α-titanium aluminum carbide 312 by HSE06 -> ΔHf -0.90 eV per atom